Computed values

orthorhombic Sc5ZrAl2 (Pbam) by r2SCAN => states at the Fermi level per eV per atom of its element (Sc 3d) 1.04, states at the Fermi level per eV per atom of its element (Zr 4d) 1.27, states at the Fermi level per eV per atom of its element (Al 3p) 0.17
rhombohedral LiFe6Ge5 (R-3m) by r2SCAN => states at the Fermi level per eV per atom of its element (Fe 3d) 0.57, states at the Fermi level per eV per atom of its element (Ge 4s) 0.040, states at the Fermi level per eV per atom of its element (Ge 4p) 0.20
triclinic RbCu2SnF8 (P-1) by r2SCAN+U => states at the Fermi level per eV per atom of its element (Cu 3d) 1.37, states at the Fermi level per eV per atom of its element (Sn 5s) 0.026, states at the Fermi level per eV per atom of its element (Sn 5p) 0.008, states at the Fermi level per eV per atom of its element (F 2p) 0.060
cubic Ni2Zn3Ge (Fd-3m) by r2SCAN => states at the Fermi level per eV per atom of its element (Ni 3d) 0.40, states at the Fermi level per eV per atom of its element (Zn 3d) 0.008, states at the Fermi level per eV per atom of its element (Ge 4s) 0.034, states at the Fermi level per eV per atom of its element (Ge 4p) 0.45
orthorhombic Pd3AgHg2 (Cmmm) by r2SCAN => states at the Fermi level per eV per atom of its element (Pd 4d) 0.15, states at the Fermi level per eV per atom of its element (Ag 4d) 0.044, states at the Fermi level per eV per atom of its element (Hg 5d) 0.017
monoclinic VMoAu (C2/m) by r2SCAN => states at the Fermi level per eV per atom of its element (V 3d) 0.76, states at the Fermi level per eV per atom of its element (Mo 4d) 0.36, states at the Fermi level per eV per atom of its element (Au 5d) 0.12
tetragonal La2MgNi4Sn3 (P-4m2) by r2SCAN => states at the Fermi level per eV per atom of its element (La 5d) 0.78, states at the Fermi level per eV per atom of its element (La 4f) 0.078, states at the Fermi level per eV per atom of its element (Ni 3d) 0.64, states at the Fermi level per eV per atom of its element (Sn 5s) 0.034, states at the Fermi level per eV per atom of its element (Sn 5p) 0.48
orthorhombic Ca2Pt3Ge4 (Cmce) by r2SCAN => states at the Fermi level per eV per atom of its element (Ca 3d) 0.30, states at the Fermi level per eV per atom of its element (Pt 5d) 0.32, states at the Fermi level per eV per atom of its element (Ge 4s) 0.063, states at the Fermi level per eV per atom of its element (Ge 4p) 0.37
tetragonal Hf4GeP (P4/mcc) by r2SCAN => states at the Fermi level per eV per atom of its element (Hf 5d) 0.38, states at the Fermi level per eV per atom of its element (Ge 4s) 0.005, states at the Fermi level per eV per atom of its element (Ge 4p) 0.070, states at the Fermi level per eV per atom of its element (P 3p) 0.087
hexagonal La3CrAl3Ge2 (P-62m) by r2SCAN => states at the Fermi level per eV per atom of its element (La 5d) 0.32, states at the Fermi level per eV per atom of its element (La 4f) 0.033, states at the Fermi level per eV per atom of its element (Cr 3d) 0.32, states at the Fermi level per eV per atom of its element (Al 3p) 0.10, states at the Fermi level per eV per atom of its element (Ge 4s) 0.009, states at the Fermi level per eV per atom of its element (Ge 4p) 0.069
La3Ir7Zn2 (R-3m) by r2SCAN => states at the Fermi level per eV per atom of its element (La 5d) 0.31, states at the Fermi level per eV per atom of its element (La 4f) 0.049, states at the Fermi level per eV per atom of its element (Ir 5d) 0.38, states at the Fermi level per eV per atom of its element (Zn 3d) 0.014
ZrMoB2 (Amm2) by r2SCAN => states at the Fermi level per eV per atom of its element (Zr 4d) 0.20, states at the Fermi level per eV per atom of its element (Mo 4d) 0.30, states at the Fermi level per eV per atom of its element (B 2p) 0.035
hexagonal Hf3Ta3FeGa2 (P-62m) by r2SCAN => states at the Fermi level per eV per atom of its element (Hf 5d) 0.67, states at the Fermi level per eV per atom of its element (Ta 5d) 0.71, states at the Fermi level per eV per atom of its element (Fe 3d) 0.62, states at the Fermi level per eV per atom of its element (Ga 4s) 0.009, states at the Fermi level per eV per atom of its element (Ga 4p) 0.19
monoclinic NbNiSe2 (P2_1/c) by r2SCAN+rVV10 => states at the Fermi level per eV per atom of its element (Ni 3d) 0.28, states at the Fermi level per eV per atom of its element (Nb 4d) 0.62, states at the Fermi level per eV per atom of its element (Se 4p) 0.099
orthorhombic CrMnFe2 (Immm) by r2SCAN => states at the Fermi level per eV per atom of its element (Cr 3d) 0.35, states at the Fermi level per eV per atom of its element (Mn 3d) 0.22, states at the Fermi level per eV per atom of its element (Fe 3d) 0.35
Ta13Sn3 (Amm2) by r2SCAN => states at the Fermi level per eV per atom of its element (Ta 5d) 0.73, states at the Fermi level per eV per atom of its element (Sn 5s) 0.043, states at the Fermi level per eV per atom of its element (Sn 5p) 0.16
orthorhombic Sc6MgNi5 (Cmmm) by r2SCAN => states at the Fermi level per eV per atom of its element (Sc 3d) 0.56, states at the Fermi level per eV per atom of its element (Ni 3d) 0.46
tetragonal LaRuSiN (P4/nmm) by r2SCAN => states at the Fermi level per eV per atom of its element (La 5d) 0.19, states at the Fermi level per eV per atom of its element (La 4f) 0.028, states at the Fermi level per eV per atom of its element (Ru 4d) 0.52, states at the Fermi level per eV per atom of its element (Si 3p) 0.075, states at the Fermi level per eV per atom of its element (N 2p) 0.033
trigonal Bi2Sn2Te5 (P-3m1) by r2SCAN+rVV10 => states at the Fermi level per eV per atom of its element (Bi 6s) 0.001, states at the Fermi level per eV per atom of its element (Bi 6p) 0.11, states at the Fermi level per eV per atom of its element (Sn 5s) 0.006, states at the Fermi level per eV per atom of its element (Sn 5p) 0.013, states at the Fermi level per eV per atom of its element (Te 5s) 0.005, states at the Fermi level per eV per atom of its element (Te 5p) 0.021
hexagonal Ta2BAs (P6_3/mmc) by r2SCAN => states at the Fermi level per eV per atom of its element (Ta 5d) 0.34, states at the Fermi level per eV per atom of its element (B 2p) 0.046, states at the Fermi level per eV per atom of its element (As 4s) 0.013, states at the Fermi level per eV per atom of its element (As 4p) 0.051
cubic BiCu6O8 (Fm-3m) by r2SCAN+U => states at the Fermi level per eV per atom of its element (Bi 6s) 0.16, states at the Fermi level per eV per atom of its element (Bi 6p) 0.001, states at the Fermi level per eV per atom of its element (Cu 3d) 0.006, states at the Fermi level per eV per atom of its element (O 2p) 0.061
monoclinic Hf2Co2Zn3 (C2/m) by r2SCAN => states at the Fermi level per eV per atom of its element (Hf 5d) 0.76, states at the Fermi level per eV per atom of its element (Co 3d) 0.57, states at the Fermi level per eV per atom of its element (Zn 3d) 0.013
Sc3Sn7 (Cmmm) by r2SCAN => states at the Fermi level per eV per atom of its element (Sc 3d) 0.52, states at the Fermi level per eV per atom of its element (Sn 5s) 0.056, states at the Fermi level per eV per atom of its element (Sn 5p) 0.23
orthorhombic Sc5ZrPd6 (Immm) by r2SCAN => states at the Fermi level per eV per atom of its element (Sc 3d) 0.81, states at the Fermi level per eV per atom of its element (Zr 4d) 1.19, states at the Fermi level per eV per atom of its element (Pd 4d) 0.22
Mg3PdAu (Cmcm) by r2SCAN => states at the Fermi level per eV per atom of its element (Pd 4d) 0.14, states at the Fermi level per eV per atom of its element (Au 5d) 0.045
orthorhombic Pd6AgZn5 (Immm) by r2SCAN => states at the Fermi level per eV per atom of its element (Pd 4d) 0.11, states at the Fermi level per eV per atom of its element (Ag 4d) 0.045, states at the Fermi level per eV per atom of its element (Zn 3d) 0.006
tetragonal LaAu2InGa (P4/nmm) by r2SCAN => states at the Fermi level per eV per atom of its element (La 5d) 1.08, states at the Fermi level per eV per atom of its element (La 4f) 0.12, states at the Fermi level per eV per atom of its element (Au 5d) 0.12, states at the Fermi level per eV per atom of its element (In 5s) 0.045, states at the Fermi level per eV per atom of its element (In 5p) 0.67, states at the Fermi level per eV per atom of its element (Ga 4s) 0.064
Ba2LaF8 (I4/mmm) by r2SCAN => states at the Fermi level per eV per atom of its element (Ba 5d) 0.018, states at the Fermi level per eV per atom of its element (La 5d) 0.029, states at the Fermi level per eV per atom of its element (La 4f) 0.011, states at the Fermi level per eV per atom of its element (F 2p) 0.66
Sc7HfZr4 (P2/m) by r2SCAN => states at the Fermi level per eV per atom of its element (Sc 3d) 1.07, states at the Fermi level per eV per atom of its element (Hf 5d) 0.88, states at the Fermi level per eV per atom of its element (Zr 4d) 0.77
tetragonal NbNi2Ir (P4/mmm) by r2SCAN => states at the Fermi level per eV per atom of its element (Nb 4d) 0.58, states at the Fermi level per eV per atom of its element (Ni 3d) 0.25, states at the Fermi level per eV per atom of its element (Ir 5d) 0.12
tetragonal Mg4TiRh5 (P4/mmm) by r2SCAN => states at the Fermi level per eV per atom of its element (Ti 3d) 0.37, states at the Fermi level per eV per atom of its element (Rh 4d) 0.47
monoclinic Ti2NiPd (Pm) by r2SCAN => states at the Fermi level per eV per atom of its element (Ti 3d) 1.09, states at the Fermi level per eV per atom of its element (Ni 3d) 0.50, states at the Fermi level per eV per atom of its element (Pd 4d) 0.18